- AsB6N2P2Sb [P1, #1]: r2SCAN+SOC effective mass of electrons 0.44 m_e